Task: estimate the r2SCAN result for interstitial H in amorphous InGaZnO4 of low density (5.24 g/cm³) (mean over samples, Fermi level at the conduction band minimum, against ½H2) (remark: a learned potential made the glass; the activation energy is too high, to judge by measurements).
Answer: E_form,min + E_mig (long-range), charge +1 0.10 eV